Computed values

## interstitial carbon near the interfaces of SiO2 on the polar basal faces of 4H-SiC, 0.6 Å into the amorphous SiO2 from interface 2, the C face, (000-1), of 4H-SiC against SiO2, bonded to 1 C + 2 O at charge +2, bonded to 1 C + 1 H + 1 O + 1 Si at charge -2
HSE06 results
remark: one site in one model; a metastable level; includes a wider rearrangement of the stack; this method missed its lab check
trap energy ET − EV for the +2/+1 transition, with EV of 4H-SiC: 0.96 eV
thermodynamic charge-transition level ε(+2/+1) below the conduction-band minimum of 4H-SiC: 2.18 eV
E(+2/+1) − EV, with EV of amorphous SiO2: 3.28 eV
separation between the amorphous SiO2 conduction-band edge and the +2/+1 trap level, EC − Et: 4.19 eV